Calculated properties

Formula	Symmetry	Theory	Result
LiReO4	P6_3mc, No. 186	HSE06 hybrid DFT	computed least direct gap 5.98 eV
Be4TeO7	F-43m	r2SCAN meta-GGA	formation energy -2.36 eV/atom
K2HgBr4	P21/m	r2SCAN+rVV10	density 4.19 g/cm³; cohesive energy 2.57 eV/atom
Fe2VO4	Imma, No. 74	r2SCAN+U+rVV10	density 5.04 g/cm³; energy above competing phases 9 meV/atom